{"formula": "SnMoTi2", "sg": "Ama2", "xc": "WC", "near-Fermi-level density of states (DOS, window half-width ≈ 0.2 eV) [states/eV per atom]": 1.373}
{"formula": "TaNbMo6", "sg": "P4/mmm", "xc": "WC+SOC", "near-Fermi-level density of states (DOS, window half-width ≈ 0.2 eV) [states/eV per atom]": 0.493}
{"formula": "BaRuIrAs2", "sg": "I-4m2", "xc": "r²SCAN+SOC", "near-Fermi-level density of states (DOS, window half-width ≈ 0.2 eV) [states/eV per atom]": 0.413}
{"formula": "Al3NiCo2", "sg": "C2/m", "case": "-4.5% equibiaxial strain in (001), other strain components zero", "xc": "r²SCAN+rVV10", "near-Fermi-level density of states (DOS, window half-width ≈ 0.2 eV) [states/eV per atom]": 0.348, "strain-induced change in total energy [meV atom⁻¹]": 70.95, "mean biaxial stress (tension positive) [GPa]": -24.05}
{"formula": "TaMoW8", "sg": "P-1", "xc": "hybrid DFT (HSE06)", "near-Fermi-level density of states (DOS, window half-width ≈ 0.2 eV) [states/eV per atom]": 0.304}
{"formula": "SrMgCu2", "sg": "R3m", "case": "on the lattice of SrMgZn2", "xc": "optPBE-vdW", "near-Fermi-level density of states (DOS, window half-width ≈ 0.2 eV) [states/eV per atom]": 0.485, "average Fermi velocity [10⁵ m/s]": 6.332}
{"formula": "SnTiO", "sg": "P3m1", "case": "cell parameters taken from HfSnO", "xc": "vdW-DF3-opt2", "near-Fermi-level density of states (DOS, window half-width ≈ 0.2 eV) [states/eV per atom]": 0.949, "average Fermi velocity [10⁵ m/s]": 2.706}
{"formula": "Y4O", "sg": "Pm-3m", "case": "on the lattice of La4O", "xc": "DFT (r2SCAN)", "remark": "doubtful", "near-Fermi-level density of states (DOS, window half-width ≈ 0.2 eV) [states/eV per atom]": 1.616}